compound & system & method & remark & result \\
\hline
dried a-SiO$_2$ with strained, exposed Si atoms and 1.4 free OH groups per nm² & - & PBEsol ΔSCF on r2SCAN+rVV10 geometries & its lab check passed, but had no case like this; one small patch, and a learned potential made the glass; the surface is metastable, as it has a lower form & interior Si 2p3/2 XPS peak position (ca. 5 Å deep) on a vacuum-referenced binding-energy scale calibrated with one measured line 108.57 eV; interior O 1s XPS peak position (ca. 5 Å deep) on a vacuum-referenced binding-energy scale calibrated with one measured line 538.18 eV \\
Si(110) with H termination away from the reaction site & reaction SiH2Cl2(g) → SiH2Cl* + Cl* (dissociative adsorption) at two bonded surface atoms (bare Si and bare Si), periodic surface cell, 1.25 nm² & HSE06-D3(BJ)//r2SCAN+rVV10 with a CCSD(T) cluster correction & r2SCAN+rVV10 missed its lab check on barriers & surface reaction barrier from the adsorbed reactant, E$_{act}$ 0.11 eV; energy of the transition state above the separated reactants -0.28 eV; reverse barrier 2.07 eV; E$_a$,overall (largest energy increase from any state to a later one) 0.11 eV \\
low-density a-InGaZnO$_4$ containing one V_O, ρ = 4.75 g cm⁻³ & simulation cell of 168 atoms, sample ID 3 & HSE06 + transition-state theory with r2SCAN prefactors & a learned potential made the glass; not checked against measurements & log10 of the defect diffusion coefficient in cm²/s for charge state +2 at 100 °C -21.6; log10 of the defect diffusion coefficient in cm²/s for charge state +2 at 200 °C -16.9; log10 of the defect diffusion coefficient in cm²/s for charge state +2 at 300 °C -14.0; log10 of the defect diffusion coefficient in cm²/s for charge state +2 at 400 °C -11.9 \\
aqueous protolysis reaction [Fe(NH$_3$)$_3$(H$_2$O)$_3$]³⁺ ⇄ [Fe(NH$_3$)$_3$(OH)(H$_2$O)$_2$]²⁺ + H⁺ & - & LC-ωPBE-D3(BJ)/SMD//B3LYP-D4 with no outer waters and a literature proton hydration energy & the same calculation in ωB97M-V/SMD missed its lab check; the method's mean absolute error on like measurements is 4.1 log units & acidity constant pK_a at 25 °C -2.6 \\
TiN(111), with a full layer of O in the places of the next N, and H on one O in three & reaction butanal → C4H7O* + H* (by C-H scission), 0.93 nm² cell & optB88-vdW//r2SCAN+rVV10 & r2SCAN+rVV10 missed its lab check on barriers; a lower path may exist & E$_{TS}$ − E$_{IS}$, with the adsorbed state as initial state (IS) 3.44 eV; saddle-point energy relative to the isolated reactants 2.59 eV \\
gaseous nPrSH & name: 1-propanethiol & ωB97M-V//ωB97X-D3(BJ) & the ion is at best metastable & S 3p character of the excess-electron orbital in the fragmented anion 94 %; RMS radius of the excess-electron orbital in the fragmented anion 1.6 Å \\
amorphous In2O3 & In atom (bonded to 5 O; 3.25 Å from the defect) at interstitial H (charge +1; as a hydroxyl; nearest metals In at 2.6 Å, In at 2.6 Å, In at 2.7 Å, In at 3.1 Å and In at 3.3 Å) & r2SCAN & such values missed their lab check, which had only other elements; a learned potential made the glass & nuclear quadrupole interaction constant C_Q(¹¹⁵In) -115 MHz; quadrupolar asymmetry 0.88 \\
conversion of surface-bound cyclo[CCH(O)CHCHCHCH] to cyclo[CCH(O)CCHCHCH] by O adatoms, with OH* as co-product, on Mo(111) & - & optB88-vdW//rev-vdW-DF2 & the same calculation in rev-vdW-DF2 missed its lab check & ΔE‡ from the separately adsorbed reactants 1.56 eV \\
gas-phase reaction Ir(allyl)(CO)2 → Ir(allyl)(CO) + CO & - & a collision-limit estimate on PBE0-D3(BJ) & not checked against measurements & upper limit of log10 k∞ (k∞ in s⁻¹) at 200 °C -10.4; upper limit of log10 k∞ (k∞ in s⁻¹) at 300 °C -5.4; upper limit of log10 k∞ (k∞ in s⁻¹) at 400 °C -1.9 \\
AlH$_2$(acac)* on Cu(111) & acac: acetylacetonate & optB88-vdW//rev-vdW-DF2 & the same calculation in rev-vdW-DF2 missed its lab check; some starts fell apart, so it may be short-lived & chemisorption or physisorption energy (negative if bound) -1.37 eV; formation energy referenced to solid Al and gas-phase CH$_4$, H$_2$O and H$_2$ 2.52 eV \\
amorphous In-Ga oxide (In:Ga = 1:1) & O atom (bonded to 2 In and 1 Ga; to 3 In and 1 Ga without the defect; 3.92 Å from the defect) at an O vacancy (charge +2; the missing O was bonded to 4 In; nearest metals In at 2.1 Å, In at 2.2 Å, In at 2.5 Å, In at 2.7 Å and Ga at 3.7 Å) & LAK on r2SCAN geometries & such values missed their lab check; a learned potential made the glass & C_Q(¹⁷O) 3.52 MHz \\
4H-SiC(0001) with one Si–H bond at every outermost Si atom & band of the bend of SiH bonded to three C (8 modes per cell) at the reacting site after the step Si-H* + HfCl4 → Si-HfCl3* + HCl, supercell cross-section 1.0 nm² & r2SCAN+rVV10 & not checked against measurements; the product may have lower forms; less sure, as it couples to atoms that were held & infrared intensity I$_⊥$ (per cell, field perpendicular to the surface plane) 17 km/mol \\
Ta/IrAl(110) (thin melt-quenched Ta on a substrate of CsCl type) & 26 atoms/nm² layer, averaged over 2 samples, 101 Å² surface cell & r2SCAN & a learned potential made the layer & avg. Al-Ta bond length, deposit–substrate 2.88 Å; avg. Ir-Ta bond length, deposit–substrate 2.87 Å \\
amorphous In-Ga-Zn oxide (In:Ga:Zn = 1:1:2) & O vacancy (charge +1; the missing O was bonded to 2 In and 2 Zn; nearest metals Zn at 1.9 Å, In at 2.0 Å, In at 2.5 Å, Zn at 3.0 Å and Ga at 3.4 Å) & HSE06 & not checked against measurements; a learned potential made the glass & energy with respect to the mean of the two adjacent charge states (positive means this state is never stable) 0.46 eV \\
gaseous SnH3(NiPr2)⁺ & doublet, cation of: (diisopropylamido)trihydridotin & ωB97X-D3(BJ) & - & tin–hydrogen distance (centre to ligand) 1.683 Å; d(Sn–N) 2.157 Å; smallest ∠(H–Sn–H) 115 deg; maximum H-Sn-H angle 116 deg; minimum bond angle θ(H–Sn–N) 101 deg; maximum H–Sn–N valence angle 104 deg \\
clean W(110) single-crystal surface & ordered monolayer of the carboxylic acid C7H6O2 (R-COOH → RCOO* + ½ H2, R = phenyl), coverage 4.72 molecules nm⁻², 2 per surface cell & optB88-vdW on rev-vdW-DF2 geometries & this kind of calculation missed its lab check; such changes were mostly too negative; noisy by about 0.05 eV & change in work function after coating (Δφ) -1.98 eV \\